Computed values

According to B3LYP-D4/C-PCM, the aqueous cleavage of the Si-N bond of Si(CH3)3-NHSiH3 (a cluster model of SiCN) by H3PO4 (3 further explicit waters, etchant at 1 mol/L, direct path with no adduct) (remark: this method missed its lab check; ωB97M-V's Si-N barriers are far below those from measured etch rates) has a free energy rise between the two structures that determine the ωB97M-V barrier (25 °C) of 57.1 kJ/mol.
At the B3LYP-D4/C-PCM level, the aqueous cleavage of the Si-H bond of Si(SiH3)3-H (a cluster model of silicon) by HF with HCl (3 further explicit waters, etchant at 1 mol/L, its parts already together, direct path with no adduct) (remark: this method missed its lab check) shows a free energy rise between the two structures that determine the ωB97M-V barrier (25 °C) of 107.6 kJ/mol.
At the B3LYP-D4/C-PCM level, the aqueous Si(OH)₂F-OSiH₃ + H₂PO₄⁻ reaction (Si–O cleavage, SiO₂ cluster model) (3 further explicit waters, etchant at 1 mol/L, associative path) (remark: this method missed its lab check) shows a free energy rise between the two structures that determine the ωB97M-V barrier (25 °C) of 43.2 kJ/mol.
According to B3LYP-D4/C-PCM, acid hydrolysis of the Si–O bond in the SiO₂ cluster model Si(OH)₂F-OSiH₃ by aqueous H₃O⁺ (6 further explicit waters, etchant at 1 mol/L, associative path) (remark: this method missed its lab check; probably too high, as the hydronium must stay beside the bond) has a free energy rise between the two structures that determine the ωB97M-V barrier (25 °C) of 63.4 kJ/mol.
According to B3LYP-D4/C-PCM, the aqueous SiH₂(GeH₃)-GeH₃ + NH₂O⁻ reaction (Si–Ge cleavage, SiGe cluster model) (3 further explicit waters, etchant at 1 mol/L, associative path) (remark: this method missed its lab check; ωB97M-V's barriers for Ge and SiGe are far above those from measured etch rates) has a free energy rise between the two structures that determine the ωB97M-V barrier (25 °C) of 76.6 kJ/mol.
At the B3LYP-D4/C-PCM level, the aqueous cleavage of the Si-C bond of Si(OH)F2-CH3 (a cluster model of a low-k organosilicate) by acid hydrolysis with H3O⁺ (3 further explicit waters, etchant at 1 mol/L, associative path) (remark: this method missed its lab check; probably too high, as the hydronium must stay beside the bond) shows a free energy rise between the two structures that determine the ωB97M-V barrier (25 °C) of 202.1 kJ/mol.
At the B3LYP-D4/C-PCM level, the aqueous cleavage of the Ti-N bond of Ti(OH)3-NH2 (a cluster model of the oxidised surface of a nitride of Ti) by HCl (3 further explicit waters, etchant at 1 mol/L, its parts already together, a path on which the metal first binds the new group) (remark: this method missed its lab check; a lower path may exist; the metal has fewer neighbors than in many solids, so may react far more easily than its film; the metal may hold too few waters; ωB97M-V's barriers on metals are below measured ones) shows a free energy rise between the two structures that determine the ωB97M-V barrier (25 °C) of 103.5 kJ/mol.
At the B3LYP-D4/C-PCM level, the aqueous oxidation of the Si-Ge bond of SiH3-GeH3 (a cluster model of SiGe) by HO2⁻ (3 further explicit waters, etchant at 1 mol/L, multistep oxidation) (remark: this method missed its lab check; ωB97M-V's barriers for Ge and SiGe are far above those from measured etch rates) shows a free energy rise between the two structures that determine the ωB97M-V barrier (25 °C) of 56.6 kJ/mol.
According to B3LYP-D4/C-PCM, the aqueous cleavage of the Ga-O bond of Ga(OH)2(H2O)-OSn(OH)3 (a cluster model of an oxide of In, Ga, Zn or Sn, such as IGZO or ITO) by oxalic acid (3 further explicit waters, etchant at 1 mol/L, a path on which the metal first binds the new group) (remark: this method missed its lab check; the metal has fewer neighbors than in many solids, so may react far more easily than its film; the metal may hold too few waters; ωB97M-V's barriers on metals are below measured ones; forms with a further bridge, which can be much lower, were left out) has a free energy rise between the two structures that determine the ωB97M-V barrier (25 °C) of 59.8 kJ/mol.
According to B3LYP-D4/C-PCM, acid hydrolysis of the Hf–O bond in the HfO₂ cluster model Hf(OH)₂F-OHf(OH)₃ by aqueous H₃O⁺ (3 further explicit waters, etchant at 1 mol/L, hydrolysis) (remark: this method missed its lab check; the metal has fewer neighbors than in many solids, so may react far more easily than its film; the metal may hold too few waters; ωB97M-V's barriers on metals are below measured ones; forms with a further bridge, which can be much lower, were left out) has a free energy rise between the two structures that determine the ωB97M-V barrier (25 °C) of 53.4 kJ/mol.
According to B3LYP-D4/C-PCM, the aqueous cleavage of the Si-Cl bond of Si(SiH3)3-Cl (a cluster model of silicon after a halogen's etch) by HO2⁻ (keeping its O-O bond) (3 further explicit waters, etchant at 1 mol/L, associative path) (remark: this method missed its lab check; rough, as its top isn't a saddle) has a free energy rise between the two structures that determine the ωB97M-V barrier (25 °C) of 43.9 kJ/mol.
According to B3LYP-D4/C-PCM, Ti–O bond cleavage in the titanium silicate cluster model Ti(OH)₃–OSi(OH)₃ by aqueous H₂O₂ with the reagent's O–O bond left intact (3 further explicit waters, etchant at 1 mol/L, a path on which the metal first binds the new group) (remark: this method missed its lab check; a lower path may exist; the metal has fewer neighbors than in many solids, so may react far more easily than its film; the metal may hold too few waters; ωB97M-V's barriers on metals are below measured ones; forms with a further bridge, which can be much lower, were left out) has a free energy rise between the two structures that determine the ωB97M-V barrier (25 °C) of 39.4 kJ/mol.
At the B3LYP-D4/C-PCM level, the F⁻-assisted aqueous reaction Si(NH₂)₃-N(SiH₃)₂ + H2O (Si–N cleavage, silicon nitride cluster model) (3 further explicit waters, etchant at 1 mol/L, associative path) (remark: this method missed its lab check; ωB97M-V's Si-N barriers are far below those from measured etch rates) shows a free energy rise between the two structures that determine the ωB97M-V barrier (25 °C) of 100.1 kJ/mol.
At the B3LYP-D4/C-PCM level, the Si-N cleavage reaction in silicon nitride wet etching by aqueous HF₂⁻ (model cluster Si(OH)₃-NHSi(OH)₃) (3 further explicit waters, etchant at 1 mol/L, associative path) (remark: this method missed its lab check; ωB97M-V's Si-N barriers are far below those from measured etch rates) shows a free energy rise between the two structures that determine the ωB97M-V barrier (25 °C) of 48.1 kJ/mol.
According to B3LYP-D4/C-PCM, Ga–As bond cleavage in Ga(OH)₂(H₂O)-AsH₂ (GaAs cluster model) by acetic acid in aqueous solution (3 further explicit waters, etchant at 1 mol/L, a path on which the metal first binds the new group) (remark: this method missed its lab check; a lower path may exist; the metal has fewer neighbors than in many solids, so may react far more easily than its film; the metal may hold too few waters; ωB97M-V's barriers on metals are below measured ones) has a free energy rise between the two structures that determine the ωB97M-V barrier (25 °C) of 93.3 kJ/mol.
According to B3LYP-D4/C-PCM, F⁻-induced scission of the Ge-H bond of GeH(GeH₃)₂-H (a Ge model cluster) in water (6 further explicit waters, etchant at 1 mol/L, direct path with no adduct) (remark: this method missed its lab check; ωB97M-V's barriers for Ge and SiGe are far above those from measured etch rates) has a free energy rise between the two structures that determine the ωB97M-V barrier (25 °C) of 161.6 kJ/mol.
According to B3LYP-D4/C-PCM, the aqueous oxidation of the Si-Si bond of SiH2(OH)-SiH2BH3⁻ (a cluster model of boron-doped silicon) by peracetic acid (3 further explicit waters, etchant at 1 mol/L, multistep oxidation) (remark: this method missed its lab check) has a free energy rise between the two structures that determine the ωB97M-V barrier (25 °C) of 89.6 kJ/mol.
According to B3LYP-D4/C-PCM, Ge–Si oxidation by H₂O₂(aq) in SiGe modeled as the Ge(GeH₃)(SiH₃)(OH)-SiH₃ cluster (3 further explicit waters, etchant at 1 mol/L, multistep oxidation) (remark: this method missed its lab check; ωB97M-V's barriers for Ge and SiGe are far above those from measured etch rates) has a free energy rise between the two structures that determine the ωB97M-V barrier (25 °C) of 84.0 kJ/mol.
At the B3LYP-D4/C-PCM level, the aqueous cleavage of the Ge-O bond of Ge(OH)3-OSiH3 (a cluster model of SiGe's oxide) by HBr (3 further explicit waters, etchant at 1 mol/L, its parts already together, associative path) (remark: this method missed its lab check) shows a free energy rise between the two structures that determine the ωB97M-V barrier (25 °C) of 40.7 kJ/mol.
At the B3LYP-D4/C-PCM level, the cleavage by aqueous HCl of the Nb–N bond in a NbO(OH)₂-NHNbO(OH)₂ cluster modeling the oxidized surface of niobium nitride (3 further explicit waters, etchant at 1 mol/L, its parts already together, a path on which the metal first binds the new group) (remark: this method missed its lab check; rough, as its top isn't a saddle; the metal has fewer neighbors than in many solids, so may react far more easily than its film; the metal may hold too few waters; ωB97M-V's barriers on metals are below measured ones; forms with a further bridge, which can be much lower, were left out) shows a free energy rise between the two structures that determine the ωB97M-V barrier (25 °C) of 19.8 kJ/mol.
According to B3LYP-D4/C-PCM, the aqueous cleavage of the Ge-H bond of GeH(GeH3)2-H (a cluster model of germanium) by F⁻ with NH4⁺ (3 further explicit waters, etchant at 1 mol/L, its parts already together, direct path with no adduct) (remark: this method missed its lab check; ωB97M-V's barriers for Ge and SiGe are far above those from measured etch rates) has a free energy rise between the two structures that determine the ωB97M-V barrier (25 °C) of 155.0 kJ/mol.
At the B3LYP-D4/C-PCM level, Si–H oxidation in Si(SiH₃)(SnH₃)(OH)–H (SiGeSn cluster model) by H₂O₂(aq) (3 further explicit waters, etchant at 1 mol/L, one-step oxidation) (remark: this method missed its lab check; B3LYP-D4 and ωB97M-V disagree, so the saddle may be misplaced; a lower path may exist) shows a free energy rise between the two structures that determine the ωB97M-V barrier (25 °C) of 113.9 kJ/mol.
At the B3LYP-D4/C-PCM level, hydrolysis of the Ge–Si bond in the SiGe cluster model GeH(GeH₃)(SiH₃)-SiH₃ by H2O in aqueous solution (3 further explicit waters, in pure water, direct path with no adduct) (remark: this method missed its lab check; ωB97M-V's barriers for Ge and SiGe are far above those from measured etch rates) shows a free energy rise between the two structures that determine the ωB97M-V barrier (25 °C) of 206.6 kJ/mol.
According to B3LYP-D4/C-PCM, the aqueous cleavage of the Si-N bond of Si(NH2)3-N(CH3)SiH3 (a cluster model of SiCN) by HF2⁻ (3 further explicit waters, etchant at 1 mol/L, associative path) (remark: this method missed its lab check; probably overstates the barrier, as another protonated group would leave first; ωB97M-V's Si-N barriers are far below those from measured etch rates) has a free energy rise between the two structures that determine the ωB97M-V barrier (25 °C) of 56.9 kJ/mol.
At the B3LYP-D4/C-PCM level, the reaction SiH₂(OH)-SiH₃ + F⁻ (Si-Si cleavage, aqueous, Si cluster model) (3 further explicit waters, etchant at 1 mol/L, associative path) (remark: this method missed its lab check) shows a free energy rise between the two structures that determine the ωB97M-V barrier (25 °C) of 74.5 kJ/mol.
At the B3LYP-D4/C-PCM level, the hydrolysis of the Si-Si bond in Si(OH)₃-SiH₃ (a cluster model of silicon) in aqueous solution (4 further explicit waters, in pure water, associative path) (remark: this method missed its lab check) shows a free energy rise between the two structures that determine the ωB97M-V barrier (25 °C) of 103.3 kJ/mol.
According to B3LYP-D4/C-PCM, the aqueous cleavage of the Ge-F bond of [GeF5-F]²⁻ by water (3 further explicit waters, in pure water, dissociative path) (remark: this method missed its lab check; continuum solvation is poor at so high a charge) has a free energy rise between the two structures that determine the ωB97M-V barrier (25 °C) of 93.5 kJ/mol.
At the B3LYP-D4/C-PCM level, acid hydrolysis of the In–N bond in the InN cluster model In(OH)F(H₂O)-NHIn(OH)₂(H₂O) by aqueous H₃O⁺ (3 further explicit waters, etchant at 1 mol/L, hydrolysis) (remark: this method missed its lab check; the metal has fewer neighbors than in many solids, so may react far more easily than its film; the metal may hold too few waters; ωB97M-V's barriers on metals are below measured ones; forms with a further bridge, which can be much lower, were left out) shows a free energy rise between the two structures that determine the ωB97M-V barrier (25 °C) of 73.0 kJ/mol.
At the B3LYP-D4/C-PCM level, H₂O₂ oxidation of the Si–H bond of the Si model cluster Si(SiH₃)₃–H in water (3 further explicit waters, etchant at 1 mol/L, multistep oxidation) (remark: this method missed its lab check) shows a free energy rise between the two structures that determine the ωB97M-V barrier (25 °C) of 145.9 kJ/mol.
At the B3LYP-D4/C-PCM level, neutral Si–N hydrolysis of Si(NH₂)₂F-NHSiH₃ (Si3N4 cluster model) in water (1 further explicit water, in pure water, associative path) (remark: this method missed its lab check; ωB97M-V's Si-N barriers are far below those from measured etch rates) shows a free energy rise between the two structures that determine the ωB97M-V barrier (25 °C) of 75.5 kJ/mol.
According to B3LYP-D4/C-PCM, the aqueous cleavage of the Si-O bond of SiF2-O in the ring SiF2O(SiH2O)4 (a cluster model of SiO2) by F⁻ (3 further explicit waters, etchant at 1 mol/L, associative path) (remark: this method missed its lab check) has a free energy rise between the two structures that determine the ωB97M-V barrier (25 °C) of 50.8 kJ/mol.
At the B3LYP-D4/C-PCM level, the aqueous SiH₂(OH)-Ge(SiH₃)₃ + HF₂⁻ reaction (Si–Ge cleavage, SiGe cluster model) (3 further explicit waters, etchant at 1 mol/L, associative path) (remark: this method missed its lab check; rough, as its top isn't a saddle; ωB97M-V's barriers for Ge and SiGe are far above those from measured etch rates) shows a free energy rise between the two structures that determine the ωB97M-V barrier (25 °C) of 63.7 kJ/mol.